Calculated properties

According to r²SCAN, Y3Pd12Ga in P4/mmm has an interband ε_2 averaged over 800–2500 nm of 24. At the r²SCAN level, ZrTa2P in Cmcm shows an interband ε_2 averaged over 800–2500 nm of 32. At the r²SCAN level, NiCu2P in R3m shows an interband ε_2 averaged over 800–2500 nm of 22. At the r²SCAN level, Sc6ZnBi2 in P-62m shows an interband ε_2 averaged over 800–2500 nm of 22. At the r²SCAN level, YMnPt6 in P4/mmm shows an interband ε_2 averaged over 800–2500 nm of 39. According to r²SCAN, Sr2Pd7ZnP3 in I-4m2 has an interband ε_2 averaged over 800–2500 nm of 36. At the r²SCAN level, Sc3Ru3SiAs2 in P-62m shows an interband ε_2 averaged over 800–2500 nm of 8.9. According to r²SCAN, La2AuZn4Ge3 in P-4m2 has an interband ε_2 averaged over 800–2500 nm of 31. According to r²SCAN, Sc3MgPt4 in P4/mmm has an interband ε_2 averaged over 800–2500 nm of 17. According to r²SCAN, CoNi2Rh in I4/mmm has an interband ε_2 averaged over 800–2500 nm of 41. According to r²SCAN, WPt2Ag in P4/mmm has an interband ε_2 averaged over 800–2500 nm of 49. At the r²SCAN level, NbCuIn in I4mm shows an interband ε_2 averaged over 800–2500 nm of 29. According to r²SCAN, Y3Cu2In in P4/mmm has an interband ε_2 averaged over 800–2500 nm of 23. According to r²SCAN, YMg2Si2 in I4/mmm has an interband ε_2 averaged over 800–2500 nm of 23. At the r²SCAN level, TaNbGe in Fmmm shows an interband ε_2 averaged over 800–2500 nm of 35. According to r²SCAN, SrPt2Au4 in I4/mmm has an interband ε_2 averaged over 800–2500 nm of 35. According to r²SCAN, Au5GaBi in P4/mmm has an interband ε_2 averaged over 800–2500 nm of 54. According to r²SCAN, MnFe in Pmma has an interband ε_2 averaged over 800–2500 nm of 47. According to r²SCAN, Sc3Ru3Ge2Si in P-62m has an interband ε_2 averaged over 800–2500 nm of 17. According to r2SCAN+rVV10, Ta2NiSe6 in C2/m has an interband ε_2 averaged over 800–2500 nm of 5.7. According to r²SCAN, Ca2Ga5Sn in Cmcm has an interband ε_2 averaged over 800–2500 nm of 37. At the r²SCAN level, HfTa2Cr8Al in P3m1 shows an interband ε_2 averaged over 800–2500 nm of 53. At the r²SCAN level, Ti2Al3 in P4/m shows an interband ε_2 averaged over 800–2500 nm of 37. According to r²SCAN, CrPt2Sn4 in R-3m has an interband ε_2 averaged over 800–2500 nm of 32.